{"compound": "NbCu2", "space_group": "I4/mmm", "system": "(100) surface, 5.4 Å film", "method": "DFT-LDA", "remark": "doubtful: it includes the strain energy of another functional's geometry", "E_surf [J m⁻²]": 2.53}
{"compound": "NiAgCu4Al2", "space_group": "R3m", "system": "(11-20) surface, 10.3 Å film", "method": "GGA-PBEsol", "E_surf [J m⁻²]": 1.53}
{"compound": "Ta3Mo5", "space_group": "I4/mmm", "system": "(100) surface, 9.0 Å film", "method": "GGA-PBEsol", "E_surf [J m⁻²]": 3.04}
{"compound": "orthorhombic Al4Ni2HfY", "space_group": "Amm2, No. 38", "system": "(010) face, 8.1-Å-thick slab", "method": "r2SCAN meta-GGA", "E_surf [J m⁻²]": 1.91}
{"compound": "orthorhombic InRuZr", "space_group": "Cmcm, No. 63", "system": "(110) face, 8.1-Å-thick slab", "method": "MS-PBEl", "remark": "doubtful: it includes the strain energy of another functional's geometry", "E_surf [J m⁻²]": 1.71}
{"compound": "tetragonal Al4V2Y", "space_group": "I4/mmm, No. 139", "system": "(101) face, 4.1-Å-thick slab", "method": "GGA-PBEsol", "E_surf [J m⁻²]": 1.84}
{"compound": "Ca2SnO4", "space_group": "Pbam", "system": "(100) surface, 5.7 Å film", "method": "r2SCAN+rVV10", "E_surf [J m⁻²]": 1.94}
{"compound": "trigonal PtSrTeO6", "space_group": "P312, No. 149", "system": "(11-20) face, 10.5-Å-thick slab", "method": "HISS", "remark": "doubtful: it includes the strain energy of another functional's geometry", "E_surf [J m⁻²]": 1.72}
{"compound": "orthorhombic Ca2GeS4", "space_group": "Fddd, No. 70", "system": "(001) face, 11.3-Å-thick slab", "method": "MACE-MPA-0 (machine-learned potential)", "E_surf [J m⁻²]": 0.40}
{"compound": "trigonal Bi2CaO6", "space_group": "P-31m, No. 162", "system": "(11-20) face, 5.5-Å-thick slab", "method": "HSE06 hybrid DFT", "E_surf [J m⁻²]": 1.02}
{"compound": "monoclinic VRb2F2Cl4", "space_group": "C2/m, No. 12", "system": "(110) face, 5.6-Å-thick slab", "method": "HSE06 hybrid DFT", "E_surf [J m⁻²]": 0.06}
{"compound": "hexagonal RhV2C", "space_group": "P63/mmc, No. 194", "system": "(11-20) face, 5.7-Å-thick slab", "method": "HSE06 hybrid DFT", "remark": "doubtful: it includes the strain energy of another functional's geometry", "E_surf [J m⁻²]": 3.06}